Calculated properties

At the r2SCAN+D3(BJ) level, O-site Cl (Cl_O) (2-fold site) in Rh2HgPdO6 (Cmmm, #65) (1 in 18) shows a density of states within about 0.4 eV of the Fermi energy of 0.597 states/eV per atom.